Calculated properties

PBEsol predicts that CoCuSi2 (Pmc21) has a longest Si–neighbour distance in the first coordination sphere of 2.632 angstrom.

PBEsol gives Ru3NiSi4 (Pm, #6) (at the lattice parameters of Pt3NiSi4) an avg. NN distance rNN of 2.420 angstrom and an average nearest-neighbor distance at the 10-coordinate Ru site of 2.622 angstrom.